GGA-PBE run on rhombohedral SnHgNi₆ (R-3m, #166) (remark: doubtful: it includes the strain energy of another functional's geometry) finished: ΔEf = 0.13 eV/atom